Crystal  System  Theory  Result
gaseous Mg(OMe)⁺  singlet, cation of: methoxomagnesium  ωB97X-D3(BJ)  internuclear separation R(Mg–O) 1.698 Å
gaseous Mg(OEt)  name: ethoxomagnesium  ωB97X-D3(BJ)  internuclear separation R(Mg–O) 1.776 Å
gaseous Mg(acac)2(C2H4)  acac: acetylacetonato  PBE0-D3(BJ)  Mg-O internuclear separation (center-ligand) 1.950 Å; Mg-C internuclear separation (center-ligand) 3.422 Å; q_IAO of the central Mg 1.66 e; q_Bader(Mg), central atom 1.77 e
gaseous Mg(OH)(OtBu)  name: (tert-butoxo)(hydroxo)magnesium  ωB97X-D3(BJ)  centre-to-ligand Mg–O distance 1.762 Å; angle O-Mg-O 180 deg
gaseous Mg(OH)⁻  singlet, anion of: hydroxomagnesium  ωB97X-D3(BJ)  internuclear separation R(Mg–O) 1.887 Å